Computed values

Al₁₅AgCu₄La₅ (No. 107), non-spin-polarized; r2SCAN meta-GGA; average volume per atom: 20 Å3/atom
TiGeMoS₄ (No. 57); r2SCAN+rVV10; ΔHf: -0.9 eV per atom
Mn5PtAs2 (C2); r2SCAN+rVV10; site magnetic moment (max.): 3.84 Bohr magnetons; saturation magnetic polarisation Js: 0.00 T; magnitude of the spin polarisation P at the Fermi energy: 0.00 %; energy advantage of parallel spin alignment over the best alternative arrangement: -131 meV per magnetic atom
TiCu₂O₄ (No. 1); r2SCAN meta-GGA; mass density: 5.48 g/cm³; signed distance to the hull of all other phases (positive above): 99 meV atom⁻¹; cohesive energy (E_coh): 5.17 eV per atom
Nb₆Ta₃LaSr₃Te₃O₃₆ (No. 164); r2SCAN meta-GGA; magnetization M: 0.0 μB/atom
MnCo2B (Cm); r2SCAN meta-GGA; ΔHf: 0.0 eV per atom
IrSc₂O₅ (No. 2); r2SCAN meta-GGA (remark: the magnetic order is undecided); magnetization M: 0.1 μB/atom
Sn₂PdNb₂ (No. 74); r2SCAN meta-GGA; mass density: 8.92 g/cm³; signed distance to the hull of all other phases (positive above): 75 meV atom⁻¹; cohesive energy (E_coh): 4.95 eV per atom; Fermi-level density of states: 0.65 per eV per atom